Computed values

According to binary-encounter-Bethe (BEB) theory on Hartree-Fock orbitals with an ωB97M-V threshold, gaseous Ir(CO)3 (name: tricarbonyliridium) (remark: not checked against measurements; Hartree-Fock's electronic state may differ from DFT's) has a total ionisation cross section σ_ion for 8 eV electrons of 0.0126 Å², a total ionisation cross section σ_ion for 10 eV electrons of 0.246 Å², a total ionisation cross section σ_ion for 12 eV electrons of 0.821 Å², a total ionisation cross section σ_ion for 15 eV electrons of 2.02 Å², a total ionisation cross section σ_ion for 20 eV electrons of 3.99 Å² and a total ionisation cross section σ_ion for 30 eV electrons of 7.98 Å².
At the r²SCAN + transition-state theory with r²SCAN vibrations level, the vacancy left by removing one Si atom from the Hf/Si-terminated (110) surface of FeB-type HfSi (ideal truncation of the bulk crystal) (remark: this method missed its lab check on pure metals' adatoms; a lower path may exist; uses lower magnetic states in which it wasn't relaxed; another, rearranged cut of this plane is lower; this ideal face wouldn't be stable in equilibrium) shows a base-10 logarithm of the defect diffusion coefficient (cm²/s) parallel to [001] at 300 °C of -23.3, a decimal logarithm of the thickness-weighted surface mass diffusivity δD in cm³/s at 100 °C, [001] direction, in the stoichiometric crystal of -73.2, a decimal logarithm of the thickness-weighted surface mass diffusivity δD in cm³/s at 300 °C, [001] direction, in the stoichiometric crystal of -50.5 and a decimal logarithm of the thickness-weighted surface mass diffusivity δD in cm³/s at 400 °C, [001] direction, in the stoichiometric crystal of -44.2.
At the rev-vdW-DF2 level, Co/Si-terminated CoSi(100) with adsorbed CH3CCHCCH2 shows a shortest interfacial C–Si bond, adsorbate C to surface Si of 1.89 angstrom, a shortest interfacial C–Co bond, adsorbate C to surface Co of 2.01 angstrom, an internal C-H bond length of the adsorbate of 1.15 angstrom and a longest intra-adsorbate C-C bond length of 1.52 angstrom.
According to r²SCAN+rVV10, the point defect Ta_W in 2H-tungsten diselenide has a Bader charge of the Ta atom in charge state -1 of 1.60 e.
At the rev-vdW-DF2 level, the bond scission of adsorbed CCO that gives C2* and O* on ruthenium (0001) (remark: not checked against measurements) shows a Δ_rE for separately adsorbed species of -0.15 eV.
According to r²SCAN+rVV10, the band of the symmetric Si-Cl stretch of Cl bonded to Si (one mode per cell) at the reacting site after the step SiH2Cl2(g) → SiHCl2* + H* (at the two atoms of one dimer (bare Ge and bare Ge)) on adsorbate-free Si(001)-(2x1) (cell area 2.4 nm²) (remark: not checked against measurements; this method's intensities are noisy on Si and Ge, and weak ones by twofold or more; the product may have lower forms) has an IR intensity per cell from the dynamic dipole normal to the surface of 40 km/mol.
According to r²SCAN with semicore states, an O atom (bonded to 3 In and 1 Ga at 1.96 to 2.42 Å) in non-crystalline In-Ga oxide of metal composition In:Ga = 2:1 (pristine structure from quench run 2) (remark: such values missed their lab check; a learned potential made the glass) has a ¹⁷O quadrupole coupling C_Q (eQV_zz/h) of 3.60 MHz.
According to harmonic transition-state theory on r²SCAN+rVV10//rev-vdW-DF2, the reaction C2H5* → C2H4* + H* on Si-terminated TiSi(210) (axes b < c < a) (remark: the same calculation in rev-vdW-DF2 missed its lab check on barriers) has a log10 of the forward rate constant in s⁻¹ at 200 °C of 6.9, a log10 of the forward rate constant in s⁻¹ at 300 °C of 8.0, a log10 of the forward rate constant in s⁻¹ at 400 °C of 8.8 and a lg(k_rev/s⁻¹) at 300 °C, site-normalised, unit coverages of 10.0.
At the r²SCAN-D4//ωB97X-D3(BJ) level, dissociative electron attachment to gas-phase OsH4 yielding H⁻ and OsH3 (remark: not checked against measurements) shows a thermochemical onset at 0 K of 2.33 eV.
According to CCSD(T)//ωB97X-D3(BJ), the gas-phase dissociation LuOCl → LuO + Cl (remark: not checked against measurements) has a dissociation energy at 0 K of 4.40 eV.
At the scalar-relativistic CCSD(T) level, a system of two uncharged La atoms in free space (lowest-lying state found, central collision (b = 0), energy in the centre-of-mass frame) (remark: not checked against measurements) shows a closest-approach distance at 1 eV of 2.202 angstrom, a closest-approach distance at 3 eV of 2.107 angstrom, a closest-approach distance at 10 eV of 1.917 angstrom, a closest-approach distance at 30 eV of 1.665 angstrom and a closest-approach distance at 300 eV of 1.033 angstrom.
At the r2SCAN level, PdTl2 in I4/mcm (r2SCAN structure) shows an average Fermi velocity of 8.11 ×10⁵ m/s.
According to DD-RSH-CAM, the point defect Co_i in B1 magnesium oxide (remark: a lower state may be missing; this method missed its lab check on levels) has a ZPL for capture of a valence-band hole (initial charge state +1) of 4.98 eV, a relaxation energy E_rel (hole capture, initial charge +1) of 1.75 eV, an average phonon energy for hole capture in charge state +1 of 65 meV, a lower limit on the Huang–Rhys factor for hole capture by a center of charge +1 of 27.0, a ΔE_b (classical, nonradiative hole capture, q = +1) of 1.48 eV and a vertical emission energy for radiative hole capture by the +1 state of 3.22 eV.
At the HSE06 level, vanadium on Mo's site beside O on S's site in free-standing monolayer 2H-MoS2 (remark: a hybrid suits the metal reservoir poorly; a lower bound, as the guest's own compounds aren't counted; not checked against measurements) shows a formation energy in the neutral charge state (Mo-rich, bcc V and O2 gas as the V and O reservoirs) of -2.42 eV and a formation energy in the neutral charge state (S-rich, bcc V and O2 gas as the V and O reservoirs) of -3.88 eV.
According to rev-vdW-DF2, one platinum atom on an unsupported 1H-TaS2 monolayer with a pair of sulfur vacancies stacked directly above one another in the two faces (adsorbed state, relaxed) has an electrons lost by Pt according to Bader charge analysis of -0.84 e, a Hirshfeld magnetic moment of Pt of 0.00 μB, a net spin magnetization of 0 μB and a shortest Pt-Ta distance of 2.53 angstrom.
According to optB88-vdW//rev-vdW-DF2, Mo(321) with adsorbed CH3CHCH2 (remark: the same calculation in rev-vdW-DF2 missed its lab check on binding energies) has a G_ads (harmonic), 10 Pa, 200 °C of -0.41 eV, a G_ads (harmonic), 10 Pa, 300 °C of -0.14 eV and a G_ads (harmonic), 10 Pa, 400 °C of 0.12 eV.
At the r²SCAN+rVV10 level, an N atom (bonded to 2 F, and to 2 Cu of the surface) of intact adsorbed NF2 on clean (111) surface of copper (coverage 1.14 × 10¹⁴ cm⁻²) shows a smallest bonded N–F distance of 1.41 angstrom, a longest N–F bond of 1.46 angstrom, a N–Cu bond length to the surface of 1.95 angstrom and a z coordinate relative to the highest non-hydrogen atom of the slab without adsorbate of 1.5 angstrom.
According to r²SCAN+rVV10, the reaction Al(CF3COO)2* + CF3COOH(g) → Al(CF3COO)3* + H* (on O) at a top Al atom (originally bonded to 3 O) on bare amorphous Al2O3 (1.11 nm² cell) (remark: not checked against measurements; crowded by its periodic images; one patch of a glass that a learned potential made) has a ligand-uptake reaction energy of -1.92 eV.
At the r²SCAN+rVV10 level, monoclinic (P21/c) ZrO2 with Ge on 25% of the cation sites (stress-free, one quasi-random Zr24Ge8O64 cell) (remark: not checked against measurements; the monoclinic phase is strongly distorted) shows a Hill average of the bulk modulus, K_H of 167 GPa and a modulus of rigidity (Hill average) of 62 GPa.
At the r2SCAN level, an O atom (bonded to 4 In; 2.83 Å from the defect) at an O vacancy holding one H (charge +1; as H on metal; the missing O was bonded to 1 In and 2 Ga; nearest metals Ga at 1.8 Å, In at 2.0 Å, Ga at 2.7 Å, Ga at 3.0 Å and In at 3.2 Å) in non-crystalline In-Ga oxide of metal composition In:Ga = 1:1 (remark: such values missed their lab check; a learned potential made the glass) shows a ¹⁷O quadrupole coupling C_Q (eQV_zz/h) of 1.75 MHz and an asymmetry η_Q of the quadrupole coupling tensor of 0.07.
At the r²SCAN+rVV10 level, m-phase HfO2 (P21/c) with a tin content of 3.12% of all cations (fully relaxed, single Hf31SnO64 SQS) (remark: not checked against measurements) shows a shortest edge length of the pseudo-cubic unit cell of 5.091 angstrom, a length of the middle pseudocubic axis of 5.180 angstrom and a longest cell edge in the pseudocubic setting of 5.264 angstrom.
According to r2SCAN, Pd on Hf's site in HfO2 in Pca21 (remark: the spin is unsure) has a number of unpaired electrons in the +2 charge state of 0.0, a number of unpaired electrons in the +1 charge state of 1, a number of unpaired electrons in the 0 charge state of 0.0, a number of unpaired electrons in the -1 charge state of 1, a number of unpaired electrons in the -3 charge state of 1 and a number of unpaired electrons in the -4 charge state of 0.0.
According to LAK on r²SCAN geometries, an O atom (bonded to 2 In and 2 Zn; 3.09 Å from the defect) at an O vacancy (charge 0; the missing O was bonded to 2 In and 1 Ga; nearest metals Ga at 1.5 Å, In at 1.8 Å, In at 2.4 Å, Zn at 3.2 Å and Zn at 3.2 Å) in amorphous InGaZnO4 generated with a cooling rate of 3 K/ps (remark: such values missed their lab check; a learned potential made the glass) has a ¹⁷O quadrupole coupling C_Q (eQV_zz/h) of 2.32 MHz.
At the rev-vdW-DF2 level, Cr_W–H_ad complex in free-standing monolayer 2H-WS2 shows a most stable charge state for E_F at midgap of 0.00 e.